DFT results

PBEsol+DMFT run on Nb6Mn3O11 (space group P-3m1), neutral Ar at an interstitial site, 40-atom cell (remark: not the ground state) finished: maximum long-time d-shell magnetic moment in the paramagnetic phase = 4.858 μ_B, largest instantaneous d-shell magnetic moment = 4.873 μ_B
rev-vdW-DF2 run on HfNiP (space group Pnma) finished: DOS within ~0.4 eV of EF = 0.492 states/eV per atom
r2SCAN run on IrAg2CuAl4 (space group P3m1) finished: a = 4.221 Å, lattice parameter c = 8.139 Å, mass per unit volume = 7.661 g cm⁻³, mean nearest-neighbour (NN) spacing = 2.548 Å, minimum interatomic distance = 2.437 Å
r²SCAN+D3(BJ)-ATM run on MgV4O10 (space group P-1), neutral O vacancy (site 3 of 5), 30-atom cell finished: total magnetic moment per cell = 6 μ_B, maximum site-projected spin moment = 1.465 μ_B
PET-OMat-S+D3(BJ) (machine-learned potential) run on hexagonal cadmium(II) selenide(10-10), 3.7 Å film finished: γ_surf = 0.37 J/m2
HSE06 run on RbLi2SbBr6(11-20) (space group R-3), 10.3 Å film finished: calculated band gap = 3.47 eV
r²SCAN-L run on germanium disulphide (GeS2) (space group P4_2/nmc), I on the S site, 1 in 16 (remark: doubtful: it includes the strain energy of another functional's geometry) finished: ΔE_sub = 1.47 eV
rev-vdW-DF2 run on NbTeI3 (space group P2/c), freestanding sheet, 1 layer finished: average electron effective mass = 0.99 m_e
LDA run on Cd2SeTe(100) (space group Pmn2_1), 4.5 Å film finished: ionization potential (IP) = 5.76 eV
r2SCAN run on VNICl3, S on the Cl site (site 3 of 3) in a sheet, 8.33% S finished: vertical distance between the top and bottom atoms = 5.798 Å, average distance from the impurity site to its closest neighbour = 2.138 Å, areal strain based on area per atom = -0.016 %
r²SCAN+rVV10 run on W2CrSe4Te2 (space group P3m1), Bi on the Se site (site 1 of 4), 1 in 16 (remark: doubtful: the moment doesn't fit the electron count, so bands are partly filled on this k-mesh) finished: total magnetic moment per cell = 11.14 μ_B, maximum site-projected spin moment = 3.098 μ_B
PBEsol run on Sr8Ag(100) (space group I4/mmm), 20.5 Å film finished: DOS within ~0.2 eV of EF = 1.188 states/eV per atom
PBEsol run on Nb8Ir(110) (space group I4/mmm), 20.5 Å film finished: γ_surf = 2.64 J/m2
r²SCAN+D3(BJ) run on AsSe2 (space group C2/m), freestanding sheet, 3 layers finished: electron affinity = 4.30 eV
r²SCAN+SOC run on Nb5Te4 (space group I4/m), La on the Nb site (12-fold site), 1 in 15 finished: DOS within ~0.4 eV of EF = 0.634 states/eV per atom
PBEsol run on NbSi (space group P213), neutral H interstitial, 32-atom cell, Si-rich finished: E_form = -0.49 eV